First-principles data

[DFT-PBEsol] W3Ni4 (I4/mmm): ΔHf = 0.0 eV per atom
[SCAN] Rb₂TlPO₄ (Imm2, #44): ΔHf = -2.2 eV per atom
[PET-MAD-S 1.6 (machine-learned potential)] BaAs (P-6m2, #187): ΔHf = -1.3 eV per atom
[DFT-PBEsol] pyrite-type cobalt phosphosulfide: ΔHf = -0.7 eV per atom
[r2SCAN+D3(BJ)] WTiS4 (Cm): ΔHf = -1.1 eV per atom
[HSE06+D3(BJ)] 2H-vanadium ditelluride (P6₃/mmc, #194): ΔHf = -0.4 eV per atom
[TPSS] CaBiSeS (R3m, #160) (remark: doubtful: it includes the strain energy of another functional's geometry): ΔHf = -1.0 eV per atom
[DFT (r2SCAN)] Fe₂Co₅ (R-3m, #166): ΔHf = 0.0 eV per atom
[DFT (r2SCAN)] Zr3Rh2Cu (P4/mmm): ΔHf = -0.6 eV per atom
[optB88-vdW] Ti₃S₂Se₂Te₂ (P3m1, #156) (remark: doubtful: it includes the strain energy of another functional's geometry): ΔHf = -1.0 eV per atom
[MACE-MPA-0 (machine-learned potential)] Mn₃Ni₇ (C2/m, #12) (remark: not the ground state): ΔHf = -0.1 eV per atom
[DFT-PBEsol] V₂Rh₃ (I4/mmm, #139): ΔHf = -0.3 eV per atom
[SCAN+rVV10] Mn₂IrCo₂PdAl₂ (Imma, #74) (remark: doubtful: it includes the strain energy of another functional's geometry): ΔHf = -0.6 eV per atom
[WC] paraelectric PbBi₂Ta₂O₉ (remark: doubtful: it includes the strain energy of another functional's geometry): ΔHf = -2.1 eV per atom
[rev-vdW-DF2] Sc₃GaSb₄Se₄Te₈ (Pm, #6): ΔHf = -0.6 eV per atom
[AM05] InAl2N2As (P3m1) (remark: doubtful: it includes the strain energy of another functional's geometry): ΔHf = -0.7 eV per atom
[MACE-MPA-0 (machine-learned potential)] Ba₃TiAl₂O₉ (P-3m1, #164): ΔHf = -2.8 eV per atom
[PET-OMat-S (machine-learned potential)] Co₃AgAu₃ (I4mm, #107): ΔHf = 0.1 eV per atom
[DFT-PBEsol] TiCoIrCu (P4₂22, #93): ΔHf = -0.3 eV per atom
[LAK] HfIrSn (Pnma, #62) (remark: doubtful: it includes the strain energy of another functional's geometry): ΔHf = -0.5 eV per atom
[SevenNet-l3i5 (machine-learned potential)] V₄Te₃Se₅ (Pm, #6): ΔHf = -0.5 eV per atom
[PET-OMat-S (machine-learned potential)] NiCuAl4 (P3m1): ΔHf = -0.2 eV per atom
[PET-OMAD-S+D3(BJ) (machine-learned potential)] H₃Se₂ (P1, #1): ΔHf = 0.0 eV per atom
[rev-vdW-DF2] AlSBr (P2₁/m, #11): ΔHf = -1.3 eV per atom
[DFT-PBEsol] CoPt4Ni2Cu (P4mm): ΔHf = -0.1 eV per atom
[PET-OMat-S (machine-learned potential)] Hf₂B₃ (Cmcm, #63): ΔHf = -0.9 eV per atom
[hybrid DFT (HSE06)] InAlPBi (P3m1, #156) (remark: doubtful: it includes the strain energy of another functional's geometry): ΔHf = -0.1 eV per atom
[DFT-PBEsol] nickel selenate (Cmcm, #63) (remark: not the ground state): ΔHf = -0.7 eV per atom
[MACE-MPA-0 (machine-learned potential)] CaBi₂O₆ (P-31m, #162): ΔHf = -1.5 eV per atom
[DFT-PBEsol] Ag₇Al (I4/mmm, #139): ΔHf = 0.0 eV per atom
[PET-OMAD-S+D3(BJ) (machine-learned potential)] Cd₂Hg₃Se₂TeS₂ (Pm, #6): ΔHf = -0.3 eV per atom
[DFT-PBEsol] Ti3Fe4Ga (P4/mmm): ΔHf = -0.4 eV per atom